Ti3TaTl2C2 (P3m1)
functional: DFT-LDA
calculated band gap: 0.0 eV